DFT results

Au₄InZr₅ (P4/mmm) | r²SCAN | atomic volume 20 Å^3/atom
Sr2Mo2N5 (Pmm2) | r²SCAN | atomic volume 15 Å^3/atom
CaHf₇O₁₅ (P1̄) | r²SCAN | atomic volume 12 Å^3/atom
Ca₂Pt₂Sr (Cmc2₁) | r²SCAN | atomic volume 27 Å^3/atom
InLa₄OSn (Cmcm) | r²SCAN | atomic volume 30 Å^3/atom
Pd₂SnTi (P4/mmm) | r²SCAN | atomic volume 17 Å^3/atom
FePd₄V (Pmmm) | r²SCAN | atomic volume 14 Å^3/atom
GeMn₂Ni₉ (P4/mmm) | r²SCAN | atomic volume 11 Å^3/atom